Calculated properties

compound	symmetry	case	theory	remark	result
atomic O on Me-amd-precovered (2.4 nm⁻²) Ru(10-15)	-	1.69 nm² cell, Me-amd: N,N'-dimethylacetamidinate	rev-vdW-DF2	-	nearest surface Ru distance from adsorbate O 1.90 Å
BN	F-43m	O on N's site next to a vacancy of N, charge +1, spin 1/2, about Cs symmetry, nucleus: B with 2 N at 1.56 Å and 1 B at 1.93 Å, with the most spin	PBEsol on HSE06 geometries	this charge is never the stable one	isotropic ¹¹B hyperfine coupling constant 30.0 MHz; b(¹¹B) (A∥ = a + 2b) 27.4 MHz; nuclear quadrupole coupling constant of ¹¹B 1.47 MHz; ∫(ρ↑ − ρ↓) dV over the atom's Voronoi cell 0.330 electrons
gaseous SiF2(OEt)	-	name: ethoxodifluorosilicon	G0W0@ωB97X-D3(BJ)//ωB97X-D3(BJ)	not checked against measurements	electron binding energy of occupied level 19, numbered downward from the highest with degenerate levels taken together 24.9 eV; electron binding energy of occupied level 20, numbered downward from the highest with degenerate levels taken together 31.9 eV; electron binding energy of occupied level 21, numbered downward from the highest with degenerate levels taken together 37.3 eV; electron binding energy of occupied level 22, numbered downward from the highest with degenerate levels taken together 37.8 eV
Sc_Ni defect 1.4 Å beneath the Al-terminated (100) surface of NiAl	-	-	RPBE on rescaled rev-vdW-DF2 geometries	the same calculation in rev-vdW-DF2 missed its lab check on pure metals; metastable, as a structure with a displaced host atom lies lower	segregation energy relative to the equivalent site 4.3 Å below the surface (negative if this site is favored) -0.77 eV
Rh(111) with no preadsorbed species	-	gain peak (mostly the C-H stretch of CH bonded to two C and Rh) in the infrared difference spectrum (after less before, reacting groups only, field normal to the surface, 20 cm-1 line width) of the step RuCp2 → Ru(C5H5)* + C5H5*, 1.0 nm² per periodic cell	r²SCAN+rVV10	such values missed their lab check in r2SCAN+rVV10; the product may have lower forms	harmonic normal-mode frequency 3169 1/cm
a shorted capacitor of wurtzite Al0.67Sc0.33N (0001) between Si-ended CoSi2(111) electrodes	-	8 cation planes thick, ordered alloy with zigzag chains of the rarer cation, fluorite-type CoSi2 strained to fit the film, abrupt single-domain model, polarized from bottom to top, with one N vacancy in the outermost layer at the top interface, one per 83 Å², neutral cell	PBEsol on r²SCAN+rVV10 geometries	not checked against measurements; an electrode reconstructed	uncorrected E_form per vacancy with μ set by N2 at 0 K 3.31 eV
beta-Si3N4	P63/m	interstitial Rh, charge -2, spin 1/2, about C3h symmetry, nucleus: N with 3 Si at 1.73 to 1.78 Å and 1 Rh at 2.55 Å, 2.55 Å from the atom with the most spin, mean of 3 alike	r²SCAN on HSE06 geometries	this charge is never the stable one; in a test radical the isotropic part was over 25% off the all-electron value	isotropic ¹⁴N hfcc 17.2 MHz; ¹⁴N dipolar HFCC A_dip (A∥ = A_iso + 2A_dip) 2.79 MHz
a bilayer of GaSe-type Ga2SSe (Se-Ga-Ga-S from the bottom) on HfS2 in AbC AccA stacking	-	sites lettered from the bottom, anions in capitals, strained to a common lattice	optB86b-vdW	not checked against measurements; sensitive to the choice of valence shells	vertical separation between the closest atomic planes of neighboring layers 3.098 Å
V_O with added F near the a-La2O3/a-SiO2 interface	-	6.1 Å into the a-La2O3 from interface 1	HSE06	one site in one model; a nearby site is lower; a lower state of another sort isn't counted; a lower structure may be missing; includes a wider rearrangement of the stack; not checked against measurements	reaction energy of passivation with F2 as the atomic reservoir, EF at midgap of amorphous La2O3 (negative if exothermic) -5.27 eV; ΔE_pass for HF → passivated defect + 1/2 H2, EF at midgap of a-La2O3 (negative = exothermic) -2.36 eV
amorphous In-Ga-Zn oxide (In:Ga:Zn = 1:4:1)	-	Zn atom (bonded to 5 O; 3.32 Å from the defect) at interstitial H (charge -1; as a hydroxyl; nearest metals Ga at 2.5 Å, In at 2.7 Å, In at 2.8 Å, In at 3.2 Å and Ga at 3.2 Å)	r2SCAN	such values missed their lab check; a learned potential made the glass; metals trap two of the electrons, and in HSE06 such forms are almost never as stable as charge +1	electric quadrupole interaction constant C_Q(⁶⁷Zn) -12.8 MHz; quadrupolar asymmetry parameter ηQ 0.53
otherwise H-covered Si(001)-2×1	-	gain peak (mostly the symmetric Ge-H stretch of GeH2 bonded to two Ge) in the infrared difference spectrum (after less before, reacting groups only, field normal to the surface, 20 cm-1 line width) of the step Ge2H6(g) → Ge2H5* + H* (at the two atoms of one dimer (bare Si and bare Ge)), 2.4 nm² cell	r²SCAN+rVV10	not checked against measurements; the product may have lower forms	height-matched single-line IR intensity gained per simulation cell 17 km/mol
decomposition of Si3H8* to SiH3SiH2SiH2* + H* over silicon-terminated TaSi2(10-12) with preadsorbed iodine (6.5 atoms/nm²)	-	slab cell with a surface area of 1.53 nm²	harmonic transition-state theory on RPBE//rev-vdW-DF2	the surface itself rearranges; the search may have missed a lower arrangement of the layer; the barrier may be far too high, as the top wasn't joined to the reactant; no saddle, as the path falls straight to the products; further bonds break past the saddle	common logarithm of the reaction probability per surface collision from the gas phase at 300 °C, layer blocking not included -33.4
AlAs	-	complex formed by C on the As site and H at an interstitial site (C_As–H_i), charge 0, C3v symmetry, local vibrational mode: the 2nd highest of 9, 2-fold degenerate	RPBE at r²SCAN's lattice	-	ω_harm (64-site cell, 1 k-point) 692 1/cm
aqueous cleavage of the Sn-O bond of Sn(OH)3-OSn(OH)2CH3 (a cluster model of a tin-oxo resist) by acid hydrolysis with H3O⁺	-	reactants plus 3 explicit H2O, etchant conc. 1 M, hydrolysis route	ωB97M-V/SMD//B3LYP-D4	this method missed its lab check; the metal has fewer neighbors than in many solids, so may react far more easily than its film; the metal may hold too few waters; ωB97M-V's barriers on metals are below measured ones; forms with a further bridge, which can be much lower, were left out	activation free energy at 25 °C (largest rise from the reactants or any earlier minimum) 35.0 kJ/mol; log10(k_Eyring/s⁻¹) per bond at 25 °C with 1 mol/L etchant 6.7
ZrO2:(Ge,Sn) in the polar Pca2₁ phase, on 6.25% and 6.25% of cation sites respectively	-	stress-free, one Zr28Ge2Sn2O64 SQS, homogeneous ferroelectric reversal, oxygen shifting across the cation planes via the Pbcm phase	r²SCAN+rVV10	not checked against measurements	energy barrier to polarisation reversal, ΔEb 144.1 meV per formula unit; energy of the switched state relative to the initial state, with the dopant sites unchanged 0.1 meV per formula unit; c-axis spontaneous polarization, half the polarization change on switching 81.8 μC/cm2
alpha-Al2O3	R-3c	Cl on O's site next to Ge on Al's site, charge +1, spin 1/2, about C1 symmetry, nucleus: O with 1 Ge at 1.83 Å and 3 Al at 1.85 to 2.02 Å, 1.83 Å from the atom with the most spin	DD-PBE0 on HSE06 geometries	this charge is never the stable one	isotropic hyperfine interaction with the oxygen-17 nucleus -113 MHz; A_dip(¹⁷O) (A∥ = A_iso + 2A_dip) -19.5 MHz; ∫(ρ↑ − ρ↓) dV over the atom's Voronoi cell 0.108 electrons
amorphous gallium-zinc oxide (2:1 Ga:Zn)	-	O atom (bonded to 3 Ga; 2.73 Å from the defect) at an O vacancy holding one H (charge +1; as H on metal; the missing O was bonded to 3 Ga; nearest metals Ga at 1.7 Å, Ga at 2.1 Å, Ga at 3.0 Å, Ga at 3.0 Å and Zn at 3.1 Å)	r2SCAN	such values missed their lab check; a learned potential made the glass	¹⁷O NMR quadrupolar coupling parameter C_Q 5.75 MHz; quadrupolar asymmetry parameter ηQ 0.18
C	Fd-3m	cleavage along the (311) plane, cleaved between atomic layers spaced 0.80 Å apart	r²SCAN+rVV10 on r²SCAN geometries	not checked against measurements	work of cleavage into two relaxed (1×1) surfaces 13.52 J m-2; unrelaxed work of separation (both surfaces combined) 16.38 J m-2; ideal cleavage strength (rigid separation, estimated at the opening where the r2SCAN stress peaks) 190.0 GPa
initially clean Cu2O(111) with 0.8 adsorbed HBr molecules per nm²	-	1.24 nm² slab cell	r²SCAN+rVV10	a rebuilt layer, which a real surface needn't reach; from a provisional projection; its electronic state is in doubt	mean Br-Cu ICOHP for added Br bonded to 2 Cu -2.21 eV; average Br–Cu ICOBI of added Br atoms coordinated to 2 Cu 0.36
RhSi	P2_13	B20 structure, uniaxial tension along [100]	RPBE	not checked against measurements	critical engineering strain εc at peak tensile stress 5.0 %
Si(OSiH3)F2-OSiH3 cluster model of SiO2 at the first transition state of silicon–oxygen bond scission by HF2⁻ in water	-	6 further explicit waters, etchant at 1 mol/L, associative path; at this point: Si-F forms	B3LYP-D4/C-PCM	-	internuclear distance of the scissile Si–O bond to the leaving group 1.609 Å; magnitude of the imaginary vibrational frequency 123 1/cm; Si···F distance for the bond being formed 2.377 Å; forming bond–leaving group bond angle 80 degrees
layered hexagonal (held flat) Zn0.67Mg0.33O with Sr on 4.17% of the cation sites	-	stress-free, one quasi-random Zn30Mg16Sr2O48 cell	r²SCAN+rVV10	the same calculation in HSE06 missed its lab check	calculated energy band gap (counting any defect levels) 1.93 eV
reaction NiCp(NO)* → Ni(cyclo[CCHCHCHCH])(NO)* + H* on Si-terminated NiSi2(111) precovered with 15.6 Ni per nm²	-	slab cell with a surface area of 1.15 nm²	rev-vdW-DF2	-	r(C···H) of the scissile bond in the transition structure 2.02 Å; rigid-slab imaginary frequency at the first-order saddle point, given as a positive number 302 1/cm; q_ads(TS), net Bader charge -0.58 e; zero-point vibrational energy correction to the forward reaction barrier -0.13 eV
4H-SiC	-	complex formed by Al on the Si site and O on the C site (Al_Si–O_C), polytype 4H, defect charge -1, positions: Si (4-fold C coordination, 1.88-1.89 Å) and C (4-fold Si coordination, 1.88-1.90 Å)	r2SCAN	such values missed their lab check	initial-state C 1s core-level binding energy shift relative to the pristine crystal for an atom 3.7 Å from the defect center -0.64 eV; initial-state C 1s core-level binding energy shift relative to the pristine crystal for an atom 3.8 Å from the defect center -0.07 eV
wurtzite BeO	-	diffusion of Be-site Ni via Be vacancies, path: the lowest for long-range travel within one plane, charge -2	PBEsol	a rival form or path lies close; not checked against measurements	migration volume ΔVm = ∂Em/∂P 1.1 Å^3
Y+V co-substituted Hf0.5Zr0.5O2 with the tetragonal P42/nmc structure (cation-site fractions: 9.38% Y, 9.38% V)	-	zero stress, one Hf13Zr13Y3V3O64 special quasirandom structure (SQS)	PBEsol	not checked against measurements	mean electronic dielectric constant 5.49
GaP	-	Ga on the P site (Ga_P), M_tot = 3 μ_B at q = +1, M_tot = 2 μ_B at q = 0	HISS	the spin is unsure; such values missed their lab check	spectral width of the emission at T = 0 K (e⁻ capture, initial q = +1) 0.22 eV; photoluminescence linewidth at 0 K for recombination of a valence-band hole with the defect in charge state 0 0.20 eV
bare TiO2-terminated tetragonal SrTiO3(001) after adsorption of 0.8 HBr per nm²	-	1.21 nm² slab cell	r²SCAN+rVV10	-	initial mean Bader charge of surface O later bonded to 1 added H -1.25 e; mean net atomic charge (Bader) after modification, surface O with 1 added H neighbors -1.30 e; mean length of the intact back bonds to Sr, Ti before the modification (surface O bonded to 1 H of the added atoms) 2.309 Å; mean length of the intact back bonds to Sr, Ti after the modification (surface O bonded to 1 H of the added atoms) 2.605 Å
F on N's site with added H near the interface of Al2O3 on GaN(0001)	-	4.7 Å from the Al2O3/Ga-face GaN(0001) interface (interface 1), on the GaN side	HSE06	one site in one model; its depth differs with its charge	net magnetic moment (spin only) in charge state +3 0.00 μ_B
gaseous Ir(allyl)(CO)2	-	name: (allyl)dicarbonyliridium	G0W0@ωB97X-D3(BJ)//ωB97X-D3(BJ)	not checked against measurements	electron binding energy of occupied level 1, numbered downward from the highest with degenerate levels taken together 8.0 eV; electron binding energy of occupied level 2, numbered downward from the highest with degenerate levels taken together 8.9 eV; electron binding energy of occupied level 3, numbered downward from the highest with degenerate levels taken together 9.7 eV; electron binding energy of occupied level 4, numbered downward from the highest with degenerate levels taken together 9.7 eV; electron binding energy of occupied level 5, numbered downward from the highest with degenerate levels taken together 12.0 eV; electron binding energy of occupied level 6, numbered downward from the highest with degenerate levels taken together 13.8 eV
GaAs	-	complex formed by As on the Ga site and Be on the Ga site (As_Ga–Be_Ga), charge -1, atom: Be with 4 As at 2.29 Å, part of the defect	HSE06 ΔSCF on r²SCAN geometries	such values missed their lab check, which had only other elements; one k-point can split like atoms by about 0.3 eV	Be 1s core-level shift with respect to Be_Ga in the -1 charge state 0.02 eV
gas-phase ligand exchange Pt(CH3)3Cp + AlCl3 → Pt(CH3)2CpCl + Al(CH3)Cl2	-	-	ωB97X-D3(BJ)	-	entropy of activation at 298 K with respect to the free reactants (singlet channel, 1 bar standard state) -191.1 J/(mol K); change in zero-point energy on going from the free reactants to the singlet transition state 1.0 kJ/mol